- single Cl-for-O substitution in an amorphous oxide with cation composition In:Ga:Zn = 2:1:1, O site, original bond lengths 1.94 Å (Zn) and 2.12, 2.14, 2.19 Å (In): r²SCAN (remark: a learned potential made the glass; not checked against measurements; one site in one model; includes a lasting rearrangement of the glass; in a larger cell the conduction band may take its electrons) (+1/−1) level's depth below the conduction band minimum -0.68 eV
- one N atom replacing one O atom in a-InGaZnO$_4$ at a reduced density of 5.53 g/cm³, O site, original bond lengths 1.90 Å (Ga) and 2.25, 2.25, 2.32 Å (In): HISS (remark: a learned potential made the glass; not checked against measurements, and a related check on crystals missed; one site in one model) (+1/−1) level's depth below the conduction band minimum 1.06 eV, (+1/−1) level relative to the valence band maximum 2.36 eV
- self-trapped holes (a peroxide at charge +2) in amorphous In-Ga-Zn oxide (In:Ga:Zn = 4:1:1), on atoms within a few Å of an O site at the top of the valence band, originally bonded to Zn at 1.98 Å, In at 2.05 Å, In at 2.13 Å: DD-PBE0 (remark: a learned potential made the glass; not checked against measurements, and a related check on crystals missed; one site in one model) (+2/0) level's depth below the conduction band minimum 1.55 eV, (+2/0) level relative to the valence band maximum 1.43 eV
- an interstitial O2 molecule in amorphous Ga-Zn oxide (Ga:Zn = 1:2), at a site beside a void where it rests at charge 0 as a triplet O2 molecule, with O bonded to no metal, and O bonded to no metal: HISS (remark: a learned potential made the glass; not checked against measurements, and a related check on crystals missed; one site in one model; includes a lasting rearrangement of the glass) (0/−1) level's depth below the conduction band minimum 0.91 eV, (−1/−2) level's depth below the conduction band minimum 1.20 eV
- interstitial oxygen in amorphous Ga$_2$O$_3$, site where the 0 charge state forms a peroxide anion, each O coordinated to two Ga, at 1.88 and 2.08 Å for one O and 1.88 and 2.01 Å for the other: r²SCAN (remark: a learned potential made the glass; not checked against measurements, and a related check on crystals missed; the RPA puts such levels lower in energy; one site in one model) (0/−2) level's depth below the conduction band minimum 1.71 eV
- N on O's site in amorphous In-Ga-Zn oxide (In:Ga:Zn = 2:1:3), at an O site originally bonded to Zn at 1.94 Å, Zn at 1.97 Å, In at 2.12 Å, In at 2.27 Å: HSE (remark: a learned potential made the glass; not checked against measurements, and a related check on crystals missed; the RPA puts such levels lower in energy; one site in one model) (+1/−1) level's depth below the conduction band minimum 0.79 eV
- single N-for-O substitution in an amorphous oxide with cation composition In:Ga:Zn = 1:2:1, fourfold oxygen site, bonds of 1.95 and 1.98 Å to Ga, 2.03 Å to Zn and 2.16 Å to In before defect formation: HISS (remark: a learned potential made the glass; not checked against measurements, and a related check on crystals missed; a single hole may be bound too weakly; one site in one model) (+1/0) level's depth below the conduction band minimum 0.93 eV, (0/−1) level's depth below the conduction band minimum 1.96 eV, (+1/0) level relative to the valence band maximum 2.84 eV, (0/−1) level relative to the valence band maximum 1.81 eV
- O_i defect in amorphous In-Zn oxide, cation ratio In:Zn = 5:1, at a site where it rests at charge 0 as a peroxide ion, with O bonded to Zn at 2.05 Å, In at 2.30 Å, In at 2.37 Å, and O bonded to In at 2.12 Å, In at 2.23 Å, In at 2.39 Å: HISS (remark: a learned potential made the glass; not checked against measurements, and a related check on crystals missed; a single hole may be bound too weakly; one site in one model; includes a lasting rearrangement of the glass) (0/−1) level's depth below the conduction band minimum 1.46 eV, (−1/−2) level's depth below the conduction band minimum 0.68 eV, (0/−1) level relative to the valence band maximum 1.35 eV, (−1/−2) level relative to the valence band maximum 2.12 eV